amorphous InGaZnO4, O atom (bonded to 3 In and 2 Ga; 3.87 Å from the defect) at interstitial H (charge +1; as a hydroxyl; nearest metals In at 2.5 Å, Ga at 2.6 Å, Ga at 2.7 Å, Zn at 2.7 Å and In at 3.0 Å)
functional: HSE06 on r2SCAN geometries
remark: such values missed their lab check; a learned potential made the glass; the sign means little, as η is near 1
C_Q(¹⁷O): -2.24 MHz